Calculated properties

Calculations on orthorhombic Ag$_{4}$Au$_{3}$In [No. 71] with r2SCAN yield a PDOS(E$_{F}$) of silver 4d orbitals per eV per atom of Ag of 0.041, a PDOS(E$_{F}$) of gold 5d orbitals per eV per atom of Au of 0.063, a PDOS(E$_{F}$) of indium 5s orbitals per eV per atom of In of 0.12 and a PDOS(E$_{F}$) of indium 5p orbitals per eV per atom of In of 0.41.
With r2SCAN, we obtain for tetragonal Zr$_{3}$C$_{2}$N [No. 139] a volume-normalised absorption cross-section of a small spherical particle in water over 400–700 nm of 14 μm²/μm³ and a volume-normalised absorption cross-section of a small spherical particle in water over 700–1350 nm of 14 μm²/μm³.
With r2SCAN, we obtain for tetragonal La$_{5}$Cu$_{5}$O$_{13}$ [No. 83] an O 2p orbital occupancy per atom of 4.9 and a centroid of the occupied O 2p PDOS (E$_{F}$ = 0) of -3.62 eV.
With r²SCAN shifted to the HSE06 gap, we obtain for TlBiW2O8 [C2/c] a refractive index at 589 nm for light polarized along c of 2.38, a RI (589 nm, ⊥ bc plane) of 2.39 and a refractive index along the b axis at 589 nm of 2.48.
With r2SCAN, we obtain for monoclinic Ag$_{2}$As$_{2}$O$_{7}$ [No. 12] an average Ag Bader charge of 1.13 e, an average As Bader charge of 2.85 e and an average O Bader charge of -1.14 e.
With r2SCAN, we obtain for tetragonal LaIrPO [No. 129] a ρλ figure of merit along the worst transport axis of 450 ×10⁻¹⁶ Ω m².
With r2SCAN, we obtain for rhombohedral ScFe$_{3}$ [No. 166] a shear modulus G of 64.8 GPa, a tensile modulus of 165 GPa, a Poisson ratio of 0.27, a density of 6.19 g cm⁻³, a B of 121 GPa and an A^U of 0.11.
Calculations on monoclinic BaFe$_{3}$As$_{3}$ [No. 11] with r2SCAN yield a Ba 5p orbital occupancy per atom of 6.0, a centroid of the occupied Ba 5p PDOS (E$_{F}$ = 0) of -13.88 eV, a Fe 3d orbital occupancy per atom of 6.7, a centroid of the occupied Fe 3d PDOS (E$_{F}$ = 0) of -2.92 eV, an As 4s orbital occupancy per atom of 1.8 and a centroid of the occupied As 4s PDOS (E$_{F}$ = 0) of -11.19 eV.
With r²SCAN+rVV10, we obtain for triclinic C$_{18}$H$_{18}$Cl$_{2}$O [No. 2] a conduction-band density-of-states effective mass of 3.8 m_e, a N$_{C}$ (300 K) of 1.9e+20 per cm³, a spacing of the two lowest CBs of 0.03 eV, an effective mass of a hole (m*$_{h}$) of 29 m_e, a valence-band density-of-states effective mass of 13 m_e and an effective DOS N$_{v}$ (T = 300 K) of 1.2e+21 per cm³.
With r²SCAN+rVV10 shifted to the HSE06 gap, we obtain for monoclinic Rb$_{11}$O$_{5}$Br [No. 12] a real part of the refractive index at 589 nm with the electric field 8° off the a axis of 1.86, a refractive index along the b axis at 589 nm of 2.10 and a refractive index at 589 nm for light polarized nearly perpendicular to the ab plane of 2.49.
Calculations on tetragonal Cs$_{2}$ReI$_{2}$Cl$_{4}$ [No. 139] with HSE06 yield a theoretical bandgap energy of 2.81 eV.
Calculations on BaRhInSn [R3m] with r2SCAN yield a L* of 74, an a* of 2, a b* (CIELAB color) of 16 and a C* of 16.
With r²SCAN+rVV10 shifted to the HSE06 gap, we obtain for tetragonal K$_{2}$Ca$_{2}$BiSb [No. 99] an index of refraction at 589 nm for light polarized perpendicular to the c-axis of 3.20 and a refractive index at 589 nm for light polarized along c of 3.30.
Calculations on orthorhombic AgIn$_{3}$Sn [No. 69] with r2SCAN yield a Re(ε) at 633 nm of -35 and an imaginary part of the dielectric function at 633 nm of 18.
Calculations on C10H12I4N2Pb [P21/c] with r²SCAN+rVV10 yield a bulk modulus B$_{0}$ of 16 GPa.
Calculations on trigonal KPbCeCl$_{6}$ [No. 163] with r²SCAN+U yield a volume per atom of 34.5 Å3/atom.
Calculations on triclinic Sr$_{2}$Ni(SeO$_{3}$)$_{3}$ [No. 2] with r²SCAN+U yield a C$_{44}$ of 27.8 GPa, a C$_{55}$ of 34.0 GPa, a C$_{66}$ of 27.6 GPa, a C$_{14}$ of 0.8 GPa, a C$_{15}$ of -0.5 GPa and a C$_{16}$ of 2.4 GPa.
With r²SCAN+rVV10, we obtain for C6H8GdNO9S [P-1] an energy separation between the spin-up and spin-down valence band maxima of 0.01 eV and an opposite-spin CBM relative to the overall CBM of 0.01 eV.
Calculations on hexagonal Ta$_{2}$CuGa$_{3}$ [No. 194] with r2SCAN yield a density of states at the Fermi level with spin-orbit coupling of 0.14 per eV per atom.
Calculations on rhombohedral YGaO$_{3}$ [No. 167] with HSE06 yield a theoretical bandgap energy of 5.92 eV.
With r2SCAN, we obtain for monoclinic Cu$_{3}$MnSe$_{2}$S$_{2}$ [No. 5] a C$_{44}$ of 22.2 GPa, a C$_{55}$ of 14.2 GPa, a C$_{66}$ of 23.2 GPa, a C$_{15}$ of -6.2 GPa, a C$_{25}$ of -0.2 GPa and a C$_{35}$ of 6.3 GPa.
With HSE06, we obtain for hexagonal CsLuS$_{2}$ [No. 194] a theoretical minimum vertical gap between the valence and conduction bands of 3.90 eV and a theoretical band gap with SOC of 2.99 eV.
With r2SCAN, we obtain for hexagonal K$_{3}$InSi$_{2}$O$_{7}$ [No. 194] a hole effective mass in the ab plane of 1.4 m_e.
With r2SCAN, we obtain for Ti3FeC [Cmcm] a volume per atom of 13.4 Å3/atom.